First-principles data

Within r2SCAN meta-GGA, orthorhombic Ti2S (Pnnm) (calculated at 300 K) (remark: metallic, and in good metals electrons carry most of the heat; the lattice part leaves out scattering by electrons, so may be too high) is found to have an electronic thermal conductivity by Wiedemann Franz at 300 K (PBEsol) of 8.7 W/(m K), a lattice thermal conductivity of 11 W/(m K), an isotopically pure lattice thermal conductivity of 12 W/(m K), a lattice thermal conductivity in 100 nm grains of 7.5 W/(m K), a lattice thermal diffusivity of 4.5 mm²/s, an isochoric heat capacity of 2.47 MJ/(m³ K) and a heat capacity weighted anharmonic linewidth percent of frequency of 0.41.
orthorhombic Pd3S (Cmcm) (calculated at 300 K) was studied in r2SCAN meta-GGA (remark: metallic, and in good metals electrons carry most of the heat; the lattice part leaves out scattering by electrons, so may be too high), where its electronic thermal conductivity by Wiedemann Franz at 300 K equals 24 W/(m K), its lattice thermal conductivity (a) equals 2.6 W/(m K), its lattice thermal conductivity (b) equals 2.9 W/(m K) and its lattice thermal conductivity (c) equals 1.9 W/(m K).